First-principles data

We ran ωB97M-V/SMD//B3LYP-D4 with no outer waters on aqueous [Te(HPO4)(OH)5]⁻ (octahedral, singlet, ligand bound by 1 phosphoryl O, protonated at phosphoryl O; ligand, in any protonation state: phosphate) and found that its Wiberg bond order from Te to the ligand's phosphoryl O is 0.53, its min. Te–O(hydroxo) Wiberg bond order (WBO) is 0.58 and its max. WBI(Te–OH) is 0.67.